tetragonal CuIn2SbSe2 (#119); HSE06; enthalpy of formation -0.4 eV/atom
orthorhombic Cs4Ge2Cl4IBr3 (#38); GGA-PBEsol (remark: without LO-TO splitting); ω_max(Γ) 231 cm^-1